First-principles data

Crystal	Symmetry	System	Functional	Remark	Migration barrier for diffusion along [001] (without zero-point energy) [eV]	Migration barrier for diffusion along [001] (with zero-point energy from r2SCAN) [eV]
Ru	P6_3/mmc	interstitial B (B(i)) diffusion	RPBE on rescaled r2SCAN geometries	the same calculation in r2SCAN missed its lab check on diffusivities	1.67	1.65
Ti2N	P4_2/mnm	interstitial C (C(i)) diffusion, at the energy minimum C displaces one N atom and sits on its lattice site	RPBE on rescaled r2SCAN geometries	not checked against measurements; the lowest interstitial has a host atom off its site, which may take a high barrier to reach; in the undisturbed crystal it would dissolve less, bind to vacancies much more strongly and perhaps move faster; reaching this path from the most stable site may cost more	0.82	0.80